First-principles data

formula  symmetry  functional  result
Na₂BaPbO₄  I-42m  r²SCAN  O 2p orbital occupancy per atom 5.1; occupied O 2p band centre relative to the VBM -0.95 eV
BiSeI  Pnma  r2SCAN shifted to the HSE06 gap with spin–orbit coupling  real part of the refractive index for E ∥ a at 589 nm 3.69; RI at 589 nm (along b) 4.27; c-axis refractive index at 589 nm 4.11
BaCa2ZnO4  Cmcm  r²SCAN  Pugh's ratio B/G 1.80; P-wave velocity VP 6.11 km/s; transverse sound velocity 3.45 km/s; vm 3.84 km/s; Debye temperature (ΘD) 465 K; κph,min 1.2 W/mK
AgIn₃Sn₂  Cmmm  r²SCAN  D(EF) with spin-orbit interaction 0.42 per eV per atom
C₁₁H₇Co₂N₃O₇  P-1  r2SCAN+rVV10 shifted to the HSE06 gap  direct-transition absorption onset at α = 1 × 10⁴ cm⁻¹ 3.91 eV; calculated absorption onset relative to the band gap 0.13 eV; direct-transition absorption onset at α = 10 × 10⁴ cm⁻¹ 4.85 eV; direct absorption coefficient at 589 nm 0.00 per μm; ideal solar cell efficiency for a 0.5 μm thick absorber with direct absorption only 0.1 %
RbCdScCl₆  P-31c  r2SCAN+rVV10  energy separation between the two highest valence bands 0.00 eV
La₃RhAu₂  C2/m  r²SCAN  real part of the dielectric constant at a wavelength of 633 nm -15; dielectric loss factor ε″ at 633 nm wavelength 13
C₁₄H₁₆O₄Se  C2/c  HSE06  calculated energy gap 4.76 eV
CaLaY₂Fe  P4/mmm  r²SCAN  total magnetic moment per atom 0.00 μB/atom
BaAlSi  P6₃/mmc  r²SCAN  Ba 5d PDOS at EF (states/eV/Ba atom) 0.77; Al 3p PDOS at EF (states/eV/Al atom) 0.33; Si 3p PDOS at EF (states/eV/Si atom) 0.16
Sc3IrCu  Cmcm  r²SCAN  shear modulus μ 44.5 GPa; modulus of elasticity 116 GPa; negative ratio of transverse to axial strain 0.30; ρ_calc 6.94 g cm⁻³; bulk modulus 95.5 GPa; universal anisotropic index 0.29
Ba₂NiSbO₆  Fm-3m  r2SCAN+U  heat of formation -2.16 eV atom⁻¹
SrRhAgP  P4/nmm  r²SCAN  Sr 4d PDOS at EF (states/eV/Sr atom) 0.33; Rh 4d PDOS at EF (states/eV/Rh atom) 0.47; Ag 4d PDOS at EF (states/eV/Ag atom) 0.024; P 3p PDOS at EF (states/eV/P atom) 0.27
Rb₃PuF₆  P2₁/c  r²SCAN  heat of formation -3.40 eV atom⁻¹
K5BrCl4  R-3m  r2SCAN+rVV10  energy separation between the two highest valence bands 0.00 eV
AgUF₆  R-3  r2SCAN+U  DOS effective mass md* of the conduction band 3.2 m₀; CB effective density of states at 300 K 1.5e+20 cm⁻³; energy separation to the next conduction band of the same spin 0.07 eV; separation between Ec↑ and Ec↓ 0.16 eV; hole effective mass mp* 12 m₀; hole DOS effective mass 19 m₀
AlPSeS₃  P1  HSE06  calculated smallest direct gap 3.23 eV; bandgap calculated with spin–orbit coupling (SOC) 3.02 eV
Na2PtS3  C2/m  r²SCAN  heat of formation -0.88 eV atom⁻¹
TiCoGe  P-62m  r²SCAN  heat of formation -0.57 eV atom⁻¹
Cs₃Tl₂NpBr₉  P-3m1  r2SCAN+rVV10  effective mass of holes in the a–b plane 0.74 m₀; c-axis hole effective mass 1.2 m₀
PdPt₂P  Cmcm  r²SCAN  density of states at the Fermi level 0.30 per eV per atom
CsBeBr3  C2/m  r2SCAN+rVV10  magnitude of the Be quadrupole coupling constant 0.273 MHz; highest-frequency Be NQR line 0.153 MHz
LaPtAg  Pnma  r²SCAN  elastic constant C44 34.5 GPa; elastic constant C55 25.8 GPa; elastic constant C66 36.0 GPa
Co₃GeN  Cmcm  r²SCAN  spin polarization at EF 89 %
SrRh₄Si₃  P4/mmm  r²SCAN  heat of formation -0.91 eV atom⁻¹
YBi₇Ti₆O₂₄  P1  r²SCAN  bandgap pressure coefficient αP 0.7 meV/GPa; calculated volume deformation potential of the band gap aV -0.06 eV; calculated dE_g^dir/d ln V -1.61 eV; bulk modulus 86.0 GPa
YRhBi₂  P4/nmm  r2SCAN+rVV10  heat of formation -0.64 eV atom⁻¹
Ni₅InP  P4/mmm  r²SCAN  dNN(Ni–P) 2.22 angstrom; dNN(Ni–In) 2.58 angstrom
LaRuSn₃  Pm-3n  r²SCAN  spectral reflectance R(λ) at 450 nm 48 %; spectral reflectance R(λ) at 550 nm 53 %; spectral reflectance R(λ) at 633 nm 57 %; spectral reflectance R(λ) at 650 nm 57 %
C₈H₇BrClNO  P2₁/c  r2SCAN+rVV10  principal component of the electric field gradient at the chlorine site 35.1 ×10²¹ V/m²; asymmetry parameter of the electric field gradient at Cl 0.12; magnitude of the Cl quadrupole coupling constant 69.4 MHz; highest-frequency Cl NQR line 34.8 MHz
FeRh2Se4  Cm  HSE06  calculated smallest direct gap 0.48 eV
HfMnNi₆  P6₃/mmc  r²SCAN  Hf local moment -0.14 Bohr magnetons; Mn local moment 3.68 Bohr magnetons